Calculated properties

rhombohedral Na3Ag3As2 (R-3m, No. 166); HSE06; formation energy: -0.3 eV per atom